First-principles data

* trigonal Bi2GeSb2Te7 (space group P-3m1): r²SCAN calculated largest gap near EF 0.392 eV, calculated energy gap between occupied and unoccupied states 0.392 eV
* trigonal Ga2InN6Sc3 (space group P3m1), neutral vacant gallium site (site 1 of 2), 48-atom simulation cell: B3LYP calculated largest gap near EF 0.756 eV, calculated energy gap between occupied and unoccupied states 0.000 eV, net magnetic moment of the simulation cell (spin only) 1 μ_B, maximum local spin moment 0.283 μ_B
* trigonal ordered Mg0.5Zn0.5Se (space group P3m1), neutral vacant selenium site (next to 1 Mg and 3 Zn), 36-atom simulation cell: PBE0@PBE calculated largest gap near EF 2.974 eV, calculated energy gap between occupied and unoccupied states 2.974 eV
* monoclinic ordered Ga0.5Al0.5P0.5Sb0.5 (space group Cm), neutral antisite aluminum on the gallium sublattice, (10-10) biaxial strain ε = -1.5% (indexed on the ordered crystal's axes), 36 atoms per cell: PBEsol calculated largest gap near EF 0.206 eV, calculated energy gap between occupied and unoccupied states 0.206 eV